formula; symmetry; system; theory; remark; result
RbNaS; P4/nmm; self-trapped electron; r2SCAN+rVV10; no self-trapped carrier was found; trapping energy 0.00 eV
tetragonal silver indium sulfide; -; V_S, defect formation energy minimized over growth conditions; r2SCAN with HSE06 band edges; further charges may be stable; formation energy with Fermi level in mid gap 1.48 eV
AgMg2GaS4; I-42m; N_S; r2SCAN with HSE06 band edges; further charges may be stable; emission width at 300 K (electron capture at charge 0) 0.36 eV
AuGeP; C2; (0 0 1) facet, Ge-terminated, with Au beneath, from the bulk band edges; HSE06; -; electron affinity 4.10 eV
monoclinic ZrO2; P21/c; Ge on Zr's site next to Sc on Zr's site; PBE0; -; "transition level above valence band (0/-1) 1.33 eV; transition level above valence band (-1/-3) 4.24 eV"
sillenite-type Bi12GeO20; -; Cl_O, growth environment most conducive to this defect, lattice site 8c (0.3, 0.3, 0.3); r2SCAN with HSE06 band edges; further charges may be stable; formation energy with Fermi level in mid gap 0.98 eV
AuIn5Te8; C2; (1 0 0) facet, terminated by 2 Te (out of InTe2), with In (out of InTe2) and Te beneath, from the bulk band edges; HSE06; -; ionization energy 5.28 eV
potassium hexafluorogermanate; P-3m1; (0001) facet, K-terminated, with 3 F beneath, from the bulk band edges; HSE06; -; electron affinity 0.78 eV
CaMnF5; C2/c; (1 0 -2) facet, F-terminated, with CaMnF3 beneath, from the bulk band edges; r2SCAN+U; -; electron affinity 4.71 eV
IGZO; P2/m; nearest-neighbor W_In–Sn_Ga pair, long-range-ordered alloy; HSE06; "Sn_Ga–W_In(+3) can rearrange into a lower defect; Sn_Ga–W_In(+2) can rearrange into a lower defect"; "transition level above valence band (+3/+2) 2.32 eV; transition level below conduction band (+3/+2) 0.66 eV"
β-silicon nitride; -; migration of the B interstitial, q = +1; HSE06; this method missed its lab check; migration barrier (along [0 0 1]) 1.11 eV
SrGe(PO4)2; C2/m; V_P^×, μ_P at the P-rich limit; r2SCAN; -; "unrelaxed formation energy 16.29 eV; change of net moment 1 μB"